Calculated properties

* LiRb2AsO4 (P21), Ba substitutional on Rb (Ba(Rb)) (7-fold site), 1 of 8 replaced: HSE06 theoretical largest Eg near the Fermi energy 2.480 eV, theoretical HOMO-LUMO gap 1.693 eV, M_tot per cell 1 μ_B, maximum spin magnetic moment on a single atom 0.236 μ_B
* Y4SiPSe2 (P2/m): HSE06 ΔEf -1.79 eV per atom
* Hf2TiCN2 (P-3m1), neutral Hf vacancy, 24-atom cell, from the pure elements: optB88-vdW (remark: doubtful: it includes the strain energy of another functional's geometry) formation enthalpy 5.64 eV
* InBaP (Pnma): PBEsol DOS within ~0.4 eV of EF 0.209 states/eV per atom
* Cd2Ca4AsPSb2 (Cm): PET-OMAD-S (machine-learned potential) average volume per atom 26.4 Å^3/atom
* (0001)-oriented Ga3Fe2 surface (P-3m1), 14.6 Å thick film: HSE06 workfunction 4.67 eV
* (11-20)-oriented SnGa2Au2Sr surface (P-3m1), 4.5 Å thick film: HSE06 workfunction 3.92 eV
* Co3Sn2Se2 (R-3m), Ga substituting for Sn (8-fold site), 1 in 8: PBEsol lattice parameter a 5.310 Å, unit-cell edge length c 13.58 Å, mean dopant-site bond length (CN = 8) 2.675 Å, relative change in mean atomic volume -1.403 %